amorphous HfO₂ surface with an OH density of 6.7 nm⁻², reaction [C4H9S]* + HfCp2Me2 → Me* + [C4H9S]Hf(C5H5)2Me (HfCp2Me2 = bis(cyclopentadienyl)dimethylhafnium) at a full inhibitor layer of butanethiol (bound by BuSH + OH* → C4H9S* + H2O; 3.3 per nm²), less one molecule per cell,, supercell area 1.19 nm², p_gas = 10 Pa | transition-state theory on optB88-vdW//r2SCAN+rVV10 (remark: not checked against measurements; an unconfirmed saddle; one patch of a glass that a learned potential made; with estimated vibrations) | log10 of the rate constant of the reaction from the adsorbed state in s⁻¹ (250 °C) -0.5